Simulation summary

Compound & Symmetry & Functional & Result \\
\hline
C$_{17}$H$_{17}$N$_3$ & P-1 & r2SCAN+rVV10 & average QTAIM charge of C 0.05 e; average QTAIM charge of H 0.05 e; average QTAIM charge of N -0.55 e \\
Au3 Ba1 In3 & Pmmn & r²SCAN & ε$_2$^inter(0.5 eV) 72; ε$_2$^inter(0.75 eV) 56; ε$_2$^inter(1 eV) 53; ε$_2$^inter(1.25 eV) 36; ε$_2$^inter(1.5 eV) 26; ε$_2$^inter(2 eV) 13 \\
Ba2 Cr1 O4 & P2$_1$/c & r2SCAN+U shifted to the HSE06 gap & energy at which direct absorption first reaches 1 per micrometre 3.64 eV; calculated absorption threshold measured from the band-gap energy 0.21 eV; energy at which direct absorption first reaches 10 per micrometre 3.79 eV; absorption coefficient at 589 nm from direct transitions 0.00 per μm; ideal solar conversion efficiency of a 0.5 micron thick PV cell without phonon-assisted absorption 0.8 % \\
Ag1 Co1 La4 & C2/c & r²SCAN & ρλ along the worst axis 35.7 ×10⁻¹⁶ Ω m²; spin polarisation of the current 13 % \\
Na2 Pa1 S4 Y1 & P2/m & r²SCAN & modulus of the Pa atomic spin moment with SO coupling 1.11 μB \\
Ba1 Ir1 O4 & P-1 & r²SCAN & shear modulus of elasticity 23.3 GPa; E-modulus 62.7 GPa; Poisson's ratio 0.34; calculated density 6.62 g/cm^3; bulk modulus 59.5 GPa; universal anisotropy factor A$_U$ 3.1 \\
F6 Fr2 Ga1 Tl1 & Fm-3m & r2SCAN shifted to the HSE06 gap + SOC & long-wavelength limit of the optical refractive index n$_∞$ 1.67; ε$_∞$ 2.79; refractive index n (λ = 589 nm) 1.69; reciprocal dispersive power 44; energy at which direct absorption first reaches 1 per micrometre 6.10 eV; calculated absorption threshold measured from the band-gap energy 0.36 eV \\
LuH3 & P-3c1 & r²SCAN & average QTAIM charge of Lu 1.91 e; average QTAIM charge of H -0.64 e \\
Fe2 Lu1 & P6$_3$/mmc & r²SCAN & DOS(E$_F$) 0.97 per eV per atom \\
Bi4 Se1 Te5 & C2/m & r2SCAN+rVV10 & CIELAB lightness 79; redness (a*) 3; b* (CIELAB color) -4; CIELAB chroma C* 5 \\
Co1 F6 Th1 & R-3 & r2SCAN+U & electron DOS effective mass 41 m_0; conduction band effective density of states N$_c$ at 300 K 6.7e+21 per cm³; separation between the lowest conduction band and the next one of the same spin 0.94 eV; energy separation to the opposite-spin conduction band minimum 0.96 eV; m$_h$ 34 m_0; m$_{dh}$* 22 m_0 \\
Al6 Mg1 Pd3 & P2$_1$/m & r²SCAN & ε$_2$^inter(3 eV) 18; ε$_2$^inter(5 eV) 5.7 \\
MgAgAs & Pnma & r²SCAN & DOS(E$_F$) 0.007 per eV per atom \\
Au1 Ca2 Ga2 & C2/m & r²SCAN & ρλ along the worst axis 35.3 ×10⁻¹⁶ Ω m² \\
Ag1 Mg2 Ni1 & P4/mmm & r²SCAN & average QTAIM charge of Mg 1.56 e; average QTAIM charge of Ni -1.52 e; average QTAIM charge of Ag -1.60 e \\
Mo6 S8 Sc1 & R-3 & r²SCAN & mean atomic volume 17.7 Å3/atom \\